Simulation summary

compound & case & method & remark & result \\
\hline
F-containing a-HfO$_{2}$ after O → 2 F exchange at 0.8 O/nm² (rearranged structure) & reaction O(surface) + 2 HF(g) → 2 F(surface) + H2O(g), 1.20 nm² surface cell & (RPA+rSE)@PBEsol//r²SCAN+rVV10 & not checked against measurements; one patch of a glass that a learned potential made; rSE may overbind here & mean reaction energy (from zero up to this coverage) -1.77 eV \\
initially bare Al(111), after adsorbing 14.5 Cl per nm² & reaction Cl(g) → Cl(surface), 0.83 nm² cell & rev-vdW-DF2//r²SCAN+rVV10 & r2SCAN+rVV10 missed its lab check; a rebuilt layer, which a real surface needn't reach & mean reaction energy (from zero up to this coverage) -3.59 eV \\
clean p(2×2)-reconstructed Si(100) surface with asymmetric (buckled) dimers after uptake of 5.1 HBr/nm² & reaction HBr(g) → HBr(surface, split or whole), 1.18 nm² surface cell & r²SCAN+rVV10 & this method missed its lab check on metals; a rebuilt layer, which a real surface needn't reach & mean reaction energy (from zero up to this coverage) -2.35 eV; mean reaction energy (from 3.4 per nm² up to this coverage) -0.89 eV \\
S/Mo(110) with 4.8 S atoms nm⁻² adsorbed on the originally clean surface & reaction H2S(g) → S(surface) + H2(g), 0.84 nm² surface cell & r²SCAN+rVV10 & this method missed its lab check & mean reaction energy (from zero up to this coverage) -3.18 eV \\